DFT results

## α-cristobalite SiO2(101) with 4.9 single silanols per nm², band of the symmetric Si-C stretch of CH3 bonded to Si (mixed with the symmetric Si-O stretch of O bonded to two Si; one mode per cell) at the reacting site before the step O-SiMe3* + Si2Cl6 → O-Si(SiCl3)Cl2* + SiMe3Cl (earlier: SiMe3(NMe2) binds at O-H and loses NMe2 as HNMe2; SiCl3 = trichlorosilyl), 1.6 nm² cell
rev-vdW-DF2 results
remark: not checked against measurements; less sure, as it couples to atoms that were held
out-of-plane IR intensity per cell: 4.5 km/mol